Within GGA-PBEsol, rhombohedral ordered Ga0.4Al0.6Sb0.8As0.2 [R3m] (remark: doubtful: the gap is so narrow that the bands may be crossed or inverted) is found to have a calculated band gap of 0.0 eV. hexagonal MoSeTe [P63mc] (+0.5% biaxial strain in the (0001) plane) was studied in HSE06@PBE, where its calculated band gap equals 1.0 eV.